When monoclinic P21/c Hf0.25Zr0.75O2 with 12.5% cation-site La doping and 3.12% of O sites vacant for charge compensation (σ = 0, single SQS configuration, Zr21Hf7La4O62) is calculated with r2SCAN+rVV10, the effective coordination number of La is 6.6, the average bond distance of La to its bonded neighbors is 2.398 Å, the effective coordination number of Zr is 6.5, the average bond distance of Zr to its bonded neighbors is 2.139 Å, the effective coordination number of Hf is 6.5 and the average bond distance of Hf to its bonded neighbors is 2.124 Å.
We ran PBEsol on rescaled r2SCAN geometries on a suspended (001)-oriented film, 4.1 nm in thickness, of TaAs in I41md (Ta-terminated upper face, dissimilar lower face, 28 atomic layers) (remark: the relaxation wasn't fully converged) and found that its density of states at the Fermi level is 0.210 states/(eV atom).
We ran r2SCAN meta-GGA on CaO in Fm-3m (pure shear stress on the (110) plane in the [1-10] direction) and found that its minimum eigenvalue of the acoustic tensor at 7% shear strain is 66.5 GPa and its minimum eigenvalue of the acoustic tensor at 10.5% shear strain is 55.2 GPa.
When polar orthorhombic (Pca21) HfO2 with Sr on 3.12% of the cation sites and compensating vacancies on 1.56% of the O sites (biaxially strained (+2%) (001) film, single Hf31SrO63 SQS, coherent polarization reversal by exchange of the polar and nonpolar spacer layers) is calculated with r2SCAN+rVV10 (remark: not checked against measurements; the path passes a structure below both polar states), the barrier height for polarization switching is 20.7 meV per formula unit.